Crystal	Symmetry	Functional	Electronic density of states near the Fermi level (within about 0.4 eV) [states/eV per atom]	Highest phonon frequency at q = 0 for the cell used in the calculation [cm-1]	Alloy formation enthalpy from the P42/mnm parent compounds Ti2N and Hf2N [meV atom⁻¹]
orthorhombic ordered Hf0.5Ti1.5N	#74	GGA-PBEsol	0.496	644.4	25.03